Calculated properties

## Co₄N [Pm3̄m, cubic], N(1s) photoemission peak, reference: TiN, in space group 225
r²SCAN results
binding energy EB (EF = 0): 397.94 eV
core-level binding energy shift: 0.77 eV
initial-state CLS: 0.82 eV
final-state contribution to the core-level shift: -0.05 eV

## Ru₃IrO₈ [Immm, orthorhombic], O(1s) photoemission peak, reference: IrO2, in space group 136
r²SCAN results
binding energy EB (EF = 0): 529.42 eV
core-level binding energy shift: -0.58 eV
initial-state CLS: -0.50 eV
final-state contribution to the core-level shift: -0.08 eV

## Ni₃PtSi₄ [P2₁/m, monoclinic], Si(2p) photoemission peak, reference: silicon, in space group 227
r²SCAN results
binding energy EB (EF = 0): 99.54 eV
core-level binding energy shift: 0.75 eV
initial-state CLS: 1.12 eV
final-state contribution to the core-level shift: -0.38 eV

## Nb₃V₃Rh₂ [R32, rhombohedral], Rh(3d) photoemission peak, reference: rhodium, in space group 225
r²SCAN results
binding energy EB (EF = 0): 307.70 eV
core-level binding energy shift: 0.50 eV
initial-state CLS: 0.25 eV
final-state contribution to the core-level shift: 0.25 eV

## Co3N [P6322], N 1s core level, reference: TiN, in space group 225
r²SCAN results
binding energy EB (EF = 0): 398.28 eV
core-level binding energy shift: 1.11 eV
initial-state CLS: 1.44 eV
final-state contribution to the core-level shift: -0.33 eV

## Ti8C5 [R-3m], C 1s core level, reference: graphite, in space group 194
r²SCAN results
binding energy EB (EF = 0): 281.59 eV
core-level binding energy shift: -2.81 eV
initial-state CLS: -1.59 eV
final-state contribution to the core-level shift: -1.22 eV

## Sr2Pd12P7 [P-3], Sr 3d core level, reference: strontium, in space group 225
r²SCAN results
binding energy EB (EF = 0): 132.54 eV
core-level binding energy shift: -1.66 eV
initial-state CLS: -1.98 eV
final-state contribution to the core-level shift: 0.31 eV

## B2 IrAl [Pm3̄m, cubic], Al(2p) photoemission peak, reference: aluminium, in space group 225
r²SCAN results
binding energy EB (EF = 0): 73.58 eV
core-level binding energy shift: 0.88 eV
initial-state CLS: 0.21 eV
final-state contribution to the core-level shift: 0.67 eV

## PtAuTe₃ [P2₁/m, monoclinic], Pt(4f) photoemission peak, reference: platinum, in space group 225
r²SCAN results
binding energy EB (EF = 0): 72.42 eV
core-level binding energy shift: 1.35 eV
initial-state CLS: 0.57 eV
final-state contribution to the core-level shift: 0.78 eV

## Co₂C [Pnnm, orthorhombic], C(1s) photoemission peak, reference: graphite, in space group 194
r²SCAN results
binding energy EB (EF = 0): 283.42 eV
core-level binding energy shift: -0.98 eV
initial-state CLS: 0.21 eV
final-state contribution to the core-level shift: -1.18 eV

## Sn3Ge [P-4m2], Ge 3d5/2 core level
HSE results
remark: The crystal has few states at the Fermi level, so the lifted electron may raise that level in the supercell, and the energy with it. In r2SCAN such crystals' lines lay up to 0.8 eV above those with the electron taken out
binding energy EB (EF = 0): 29.04 eV

## Ir₂P [Fm3̄m, cubic], P(2p3/2) photoemission peak
HSE results
binding energy EB (EF = 0): 130.70 eV

## TiTaN2 [P4/mmm], Ta 4f7/2 core level
HSE results
binding energy EB (EF = 0): 23.92 eV

## V4Ni2N [Fd-3m], Ni 2p core level, reference: NiAl, in space group 221
r²SCAN results
binding energy EB (EF = 0): 852.87 eV
core-level binding energy shift: 0.07 eV
initial-state CLS: 0.35 eV
final-state contribution to the core-level shift: -0.28 eV

## Cu₆Sn₅ [C2/c, monoclinic], Sn(3d) photoemission peak, reference: white tin, in space group 141
r²SCAN results
binding energy EB (EF = 0): 485.06 eV
core-level binding energy shift: 0.16 eV
initial-state CLS: 0.08 eV
final-state contribution to the core-level shift: 0.08 eV

## InTe [Fm-3m], Te 3d core level, reference: NiTe2, in space group 164
r²SCAN results
binding energy EB (EF = 0): 572.68 eV
core-level binding energy shift: 0.06 eV
initial-state CLS: -0.24 eV
final-state contribution to the core-level shift: 0.30 eV

## MnB₄ [Pnnm, orthorhombic], B(1s) photoemission peak, reference: ZrB2, in space group 191
r²SCAN results
binding energy EB (EF = 0): 188.27 eV
core-level binding energy shift: 0.37 eV
initial-state CLS: 0.31 eV
final-state contribution to the core-level shift: 0.06 eV

## LaPdGa₆ [P4/mmm, tetragonal], Pd(3d) photoemission peak, reference: palladium, in space group 225
r²SCAN results
binding energy EB (EF = 0): 337.17 eV
core-level binding energy shift: 2.09 eV
initial-state CLS: 1.34 eV
final-state contribution to the core-level shift: 0.75 eV

## Cu₃S₂ [P4̄2₁m, tetragonal], S(2p) photoemission peak, reference: 2H-TaS2, in space group 194
r²SCAN results
binding energy EB (EF = 0): 161.66 eV
core-level binding energy shift: 0.85 eV
initial-state CLS: 1.09 eV
final-state contribution to the core-level shift: -0.25 eV

## TaCo₃ [R3̄m, rhombohedral], Co(2p) photoemission peak, reference: CoTe2, in space group 164
r²SCAN results
binding energy EB (EF = 0): 778.03 eV
core-level binding energy shift: -0.03 eV
initial-state CLS: 0.32 eV
final-state contribution to the core-level shift: -0.35 eV

## La₂Ni₂In [P4/mbm, tetragonal], La(3d5/2) photoemission peak
HSE results
binding energy EB (EF = 0): 826.72 eV

## khatyrkite (CuAl₂), Al(2p) photoemission peak, reference: aluminium, in space group 225
r²SCAN results
binding energy EB (EF = 0): 72.61 eV
core-level binding energy shift: -0.09 eV
initial-state CLS: -0.13 eV
final-state contribution to the core-level shift: 0.04 eV

## Y₂C electride, Y(3d5/2) photoemission peak
HSE results
binding energy EB (EF = 0): 154.62 eV

## tetragonal YC₂, Y(3d) photoemission peak, reference: yttrium, in space group 194
r²SCAN results
binding energy EB (EF = 0): 156.43 eV
core-level binding energy shift: 0.63 eV
initial-state CLS: 0.12 eV
final-state contribution to the core-level shift: 0.51 eV

## Ca₂Ni₇ [R3̄m, rhombohedral], Ni(2p) photoemission peak, reference: NiAl, in space group 221
r²SCAN results
binding energy EB (EF = 0): 852.06 eV
core-level binding energy shift: -0.74 eV
initial-state CLS: -0.30 eV
final-state contribution to the core-level shift: -0.45 eV

## full-Heusler Co₂FeAl, Co(2p) photoemission peak, reference: CoTe2, in space group 164
r²SCAN results
binding energy EB (EF = 0): 778.20 eV
core-level binding energy shift: 0.14 eV
initial-state CLS: 0.19 eV
final-state contribution to the core-level shift: -0.05 eV

## Zr2Zn [I4/mmm], Zn 2p3/2 core level
HSE results
binding energy EB (EF = 0): 1018.36 eV

## Y₃C₄ [P4/mnc, tetragonal], Y(3d) photoemission peak, reference: yttrium, in space group 194
r²SCAN results
binding energy EB (EF = 0): 155.51 eV
core-level binding energy shift: -0.29 eV
initial-state CLS: -0.97 eV
final-state contribution to the core-level shift: 0.68 eV

## Ti₂In₅ [P4/mbm, tetragonal], In(3d) photoemission peak, reference: indium, in space group 139
r²SCAN results
binding energy EB (EF = 0): 443.79 eV
core-level binding energy shift: -0.11 eV
initial-state CLS: -0.04 eV
final-state contribution to the core-level shift: -0.07 eV

## tongbaite (Cr₃C₂), Cr(2p) photoemission peak, reference: chromium, in space group 229
r²SCAN results
binding energy EB (EF = 0): 573.97 eV
core-level binding energy shift: -0.29 eV
initial-state CLS: -0.11 eV
final-state contribution to the core-level shift: -0.18 eV

## NiGe2 [Cmce], Ge 3d core level, reference: germanium, in space group 227
r²SCAN results
binding energy EB (EF = 0): 29.27 eV
core-level binding energy shift: -0.09 eV
initial-state CLS: 0.31 eV
final-state contribution to the core-level shift: -0.40 eV

## Sr₂Sc₂Si₂O [I4/mmm, tetragonal], Si(2p) photoemission peak, reference: silicon, in space group 227
r²SCAN results
binding energy EB (EF = 0): 97.63 eV
core-level binding energy shift: -1.16 eV
initial-state CLS: -0.78 eV
final-state contribution to the core-level shift: -0.38 eV